{"formula": "triclinic KAg2SbS3", "sg": "P-1", "xc": "vdW-DF-cx", "cell parameter a [Å]": 6.660, "b [Å]": 9.392, "lattice constant c [Å]": 10.751, "interaxial angle alpha [degrees]": 89.89, "lattice angle β [degrees]": 93.39, "lattice angle γ [degrees]": 91.32}